First-principles data

low-cristobalite SiO2(101) (single-silanol coverage: 4.9 nm⁻²), band of the Si-O stretch of OH bonded to Si (mixed with the motion of the slab's own bonds; one mode per cell) at the reacting site before the step O-MoCl4* + H2S → O-MoCl3(SH)* + HCl (earlier: MoCl5 binds at O-H and loses Cl as HCl), computational cell 1.6 nm² in area by rev-vdW-DF2 => mean bond distance of the stretching bonds 1.642 Å